DFT results

Gd4GeO8 (Pnma), (110) surface, ending in Gd over O, O, O, 2 O, Gd, GdO, Ge, GdO, O, O, GdO, Ge, GdO, Gd, 2 O, O, O, O, Gd, Gd, O, O, O, 2 O and Gd, from the bulk band edges / HSE / valence band maximum below the vacuum level 5.1 eV
WOF3 (P2_12_12_1, No. 19), (001) slab, a half layer of F termination above W, OF, OF, W, 4 F and W, from the bulk band edges / HSE / valence band maximum below the vacuum level 7.5 eV
Y2MnCrO6 (P2_1/c, No. 14), (010) slab, 2 O termination above Y, pattern: 1 of 2 that end so, from the bulk band edges / r2SCAN+U / valence band maximum below the vacuum level 5.2 eV
barium dysprosium niobate (Fm-3m, No. 225), (100) slab, DyNbO4 termination above O, from the bulk band edges / r²SCAN (remark: 4f levels left out) / valence band maximum below the vacuum level 5.5 eV
potassium hypophosphite (C2/c, No. 15), (110) slab, H termination above HPO, from the bulk band edges / HSE / valence band maximum below the vacuum level 7.1 eV
erbium oxyselenide (P-3m1, No. 164), (0001) slab, O termination above Er, from the bulk band edges / r²SCAN (remark: 4f levels left out) / valence band maximum below the vacuum level 4.7 eV
Y3CoAlS7 (P6_3, No. 173), (11-20) slab, Y termination above YS, from the bulk band edges / r²SCAN / valence band maximum below the vacuum level 4.4 eV
CuGaAl4Se8 (P-42m, No. 111), (103) slab, 2 Se termination above 2 Al, from the bulk band edges / HSE / valence band maximum below the vacuum level 6.2 eV
PtS (P42/m), (001) surface, ending in half a plane of Pt over 2 S, from the bulk band edges / r²SCAN / valence band maximum below the vacuum level 5.8 eV
potassium lutetium sulfide (R-3m, No. 166), (10-14) slab, S termination above KLu, from the bulk band edges / HSE / valence band maximum below the vacuum level 5.3 eV
BaCuScSe3 (Cmcm), (011) surface, ending in Cu over 2 Se, from the bulk band edges / HSE / valence band maximum below the vacuum level 5.4 eV
BiTa3O9 (P2_1/m, No. 11), (10-2) slab, 2 O termination above 2 O and O, from the bulk band edges / HSE / valence band maximum below the vacuum level 8.0 eV